| Crystal | Space group | System | Theory | Energy of cleavage [J m-2] |
|---|---|---|---|---|
| SiP (silicon monophosphide) | R3m, No. 160 | 2D sheet, thickness of 2 layers | PBEsol+D3(BJ) | 0.61 |
| PtS2 | Pbca | sheet, 1 layer | r²SCAN+rVV10 | 0.37 |